First-principles data

r2SCAN gives Sn2Hf3B3 in P-6m2 a bulk elastic modulus of 149 GPa. r2SCAN predicts that CoNiTe4 in P2/m has a bulk elastic modulus of 62 GPa. r2SCAN gives Re3W3V2Zr4 in R-3m a bulk elastic modulus of 222 GPa. r2SCAN+U predicts that Cr8PaTiSn7As7O48 in C2 has a bulk elastic modulus of 219 GPa. r2SCAN gives IrNb5B4 in Pmmn a bulk elastic modulus of 266 GPa. r2SCAN gives zinc orthosilicate-IV a bulk elastic modulus of 121 GPa. r2SCAN+rVV10 gives Zn3Ga2Ge3As8 in P-4 a bulk elastic modulus of 73 GPa. r2SCAN gives LiScRh4Ga2 in R-3m a bulk elastic modulus of 172 GPa. r2SCAN predicts that polonium(IV) oxide in Fm-3m has a bulk elastic modulus of 185 GPa. r2SCAN+rVV10 gives BaLa5Te8 in I-4 a bulk elastic modulus of 51 GPa. r2SCAN gives TbGa3 in Pm-3m a bulk elastic modulus of 74 GPa. r2SCAN gives Bi2GeTeO8 in P2/c a bulk elastic modulus of 118 GPa. r2SCAN gives Bi2Ag37 in P-3 a bulk elastic modulus of 97 GPa. r2SCAN gives Sc8CaSiS10 in P1 a bulk elastic modulus of 73 GPa. r2SCAN gives Rh2ReMoTi2C3 in R3m a bulk elastic modulus of 279 GPa. r2SCAN predicts that Ga4In6TlRbO16 in P2/m has a bulk elastic modulus of 156 GPa.